DFT results

## tetragonal Ga4SnSb2Se (I-42m), S replacing Sb, 1 in 8
LDA results
remark: doubtful: it includes the strain energy of another functional's geometry
substitution energy E_sub: -0.39 eV

## orthorhombic Nb2Al3 (Fdd2), Zn replacing Al (10-fold site), 1 in 18
PBEsol results
substitution energy E_sub: 0.14 eV

## Na2PtTe2 (Cmc21)
PET-OMat-S (machine-learned potential) results
V/N: 28.3 A^3/atom

## CrIr7 (Fm-3m), Pd substituting for Ir (next to 12 Ir), 1 in 28
PBEsol results
N(E) within ~0.4 eV of E_F: 0.870 states/eV per atom
degree of spin polarisation around E_F: 12.63 %
maximum local spin moment: 1.837 μ_B